Simulation summary

Calculations on Sc<sub>3</sub>Zr<sub>3</sub>MnSb<sub>2</sub> (#189) with r²SCAN + spin-orbit coupling yield a MAE density of -0.22 MJ/m³, a magneto-crystalline anisotropy energy E<sub>MCA</sub> of -0.27 meV per magnetic atom and a spin magnetization of 0.07 T.

Calculations on Ti<sub>3</sub>ZnAl<sub>2</sub> (#65) with DFT-r2SCAN yield a formation energy of -0.39 eV atom⁻¹.

Calculations on Fr<sub>6</sub>BaCl<sub>8</sub> (#225) with r²SCAN+rVV10 yield a barium 5p occupation number per atom of 6.0, a band center ε_5p − E<sub>VBM</sub> of occupied Ba states of -10.07 eV, a chlorine 3p occupation number per atom of 5.8 and a band center ε_3p − E<sub>VBM</sub> of occupied Cl states of -0.45 eV.

Calculations on Pd<sub>8</sub>Bi<sub>2</sub>As (#123) with DFT-r2SCAN yield a CIELAB lightness of 82, a CIELAB a* (+ red, − green) of 2, a CIE 1976 b* coordinate of 2 and a C* of 3.

With DFT-r2SCAN, we obtain for Ga<sub>2</sub>(TeO<sub>3</sub>)<sub>3</sub>·3H<sub>2</sub>O (#161) an elastic stiffness constant C<sub>11</sub> of 87.0 GPa, an elastic stiffness constant C<sub>12</sub> of 38.6 GPa, an elastic stiffness constant C<sub>13</sub> of 26.2 GPa, an elastic stiffness constant C<sub>33</sub> of 92.5 GPa, an elastic stiffness constant C<sub>44</sub> of 30.6 GPa and an elastic stiffness constant C<sub>14</sub> of -6.2 GPa.

Calculations on PaSi2 (P6/mmm) with DFT-r2SCAN yield a density of electronic states at ε<sub>F</sub> of 0.93 per eV per atom.

With DFT-r2SCAN, we obtain for TaV<sub>2</sub>Ir (#131) a CIELAB lightness of 85, a CIELAB a* (+ red, − green) of -1, a CIE 1976 b* coordinate of 2 and a C* of 3.

With DFT-HSE06, we obtain for La<sub>2</sub>NiPdO<sub>6</sub> (#148) a calculated band gap of 2.89 eV.

Calculations on Ge<sub>19</sub>P<sub>4</sub>Br<sub>4</sub> clathrate with DFT-r2SCAN yield a formation energy relative to the convex hull of 0.0 meV per atom, a cohesive energy E<sub>c</sub> of 3.63 eV atom⁻¹ and a density of 5.30 g/cm³.

Calculations on C<sub>7</sub>H<sub>5</sub>N<sub>3</sub>O<sub>2</sub> (#2) with r²SCAN+rVV10 yield an effective mass of holes at 2° to the a-axis of 1.4 mₑ, a hole effective mass at 6° from the normal to the ac plane of 18 mₑ and an effective mass of holes at 9° to the c-axis of 32 mₑ.

Calculations on RbNa2TaSe4 (I-42m) with r²SCAN+rVV10 shifted to the HSE06 gap yield an ordinary index n<sub>o</sub> at 589 nm (E ⊥ c) of 2.31 and a n (E ∥ c, λ = 589 nm) of 2.28.

Calculations on SrMg (Pm-3m) with DFT-r2SCAN yield a first-neighbor distance r(Sr–Mg) of 3.64 angstrom.

With r²SCAN+rVV10, we obtain for LaYAg<sub>2</sub>Sb<sub>4</sub> (#99) a mean Bader charge on lanthanum atoms of 1.49 e, a mean Bader charge on yttrium atoms of 1.70 e, a mean Bader charge on silver atoms of -0.16 e and a mean Bader charge on antimony atoms of -0.71 e.

With DFT-r2SCAN, we obtain for Nb<sub>3</sub>Ru<sub>4</sub>Cu (#139) a reflectance at 450 nm of 59 %, a reflectance at 550 nm of 62 %, a reflectance at 633 nm of 62 % and a reflectance at 650 nm of 63 %.

Calculations on Mg<sub>3</sub>MnO<sub>2</sub>(BO<sub>3</sub>)<sub>2</sub> (#12) with r²SCAN+U yield an elastic stiffness constant C<sub>11</sub> of 290 GPa, an elastic stiffness constant C<sub>12</sub> of 64.5 GPa, an elastic stiffness constant C<sub>13</sub> of 96.7 GPa, an elastic stiffness constant C<sub>22</sub> of 271 GPa, an elastic stiffness constant C<sub>23</sub> of 82.3 GPa and an elastic stiffness constant C<sub>33</sub> of 385 GPa.

Calculations on SrCu2 (C2/m) with DFT-r2SCAN yield a formation energy of -0.01 eV atom⁻¹.